Calculated properties

| formula | space group | method | remark | result |
|---|---|---|---|---|
| antiperovskite Mg₃BiN | - | r²SCAN + spin-orbit coupling | The undoped crystal's own electrons and holes change the coefficient by 10 μV/K or more up to 10¹⁸ per cm³ at 900 K, and the second set's often at heavier doping and lower temperature too. Those values hang on the gap, and on giving electrons and holes the same relaxation time. r2SCAN usually makes a gap too narrow. HSE06 gives these bands a gap of 0.80 eV | Seebeck coefficient S (undoped, DOS scattering, 600 K) -45 μV K⁻¹; Seebeck coefficient S (undoped, DOS scattering, 900 K) -62 μV K⁻¹ |
| Mg2TaN3 | C2/m | DFT-r2SCAN | - | high-frequency relative permittivity 7.31; ε_ion 50.5; refraction index 2.70; birefringence 0.362; electronic zero-frequency reflectivity R(0) 0.212; electronic polarizability 10.1 Å³ per formula unit |